{"formula": "SrPd6Sb4", "sg": "P-6m2, no. 187", "xc": "r2SCAN meta-GGA", "magnetization M [μB/atom]": 0.00}
{"formula": "Sm3Ru", "sg": "Pnma, no. 62", "xc": "r2SCAN meta-GGA", "remark": "4f moments left out", "magnetization M [μB/atom]": 0.00}
{"formula": "ZrF4", "sg": "I4/mmm", "xc": "r2SCAN+rVV10", "magnetization M [μB/atom]": 0.00}
{"formula": "ScTiNi2Sn2", "sg": "R3m, no. 160", "xc": "r2SCAN meta-GGA", "magnetization M [μB/atom]": 0.00}
{"formula": "CaMn4O8", "sg": "P21/c", "xc": "r2SCAN meta-GGA", "magnetization M [μB/atom]": 0.00}
{"formula": "V2ReC", "sg": "Cmcm, no. 63", "xc": "r2SCAN meta-GGA", "magnetization M [μB/atom]": 0.00}
{"formula": "Cd2Sn2SbP3", "sg": "C2, no. 5", "xc": "r2SCAN meta-GGA", "magnetization M [μB/atom]": 0.00}
{"formula": "Cd4TeSe2S", "sg": "I-42m, no. 121", "xc": "r2SCAN meta-GGA", "magnetization M [μB/atom]": 0.00}
{"formula": "Gd3AlC", "sg": "Pm-3m, no. 221", "xc": "r2SCAN meta-GGA", "magnetization M [μB/atom]": 0.00}
{"formula": "ScHfN2", "sg": "R-3m, no. 166", "xc": "DFT (PBEsol)", "magnetization M [μB/atom]": 0.00}
{"formula": "Ca6N3HI2", "sg": "P-3m1", "xc": "HSE06 hybrid DFT", "magnetization M [μB/atom]": 0.00}
{"formula": "LiLa2MoO6", "sg": "P2_1/c, no. 14", "xc": "HSE06 hybrid DFT", "magnetization M [μB/atom]": 0.10}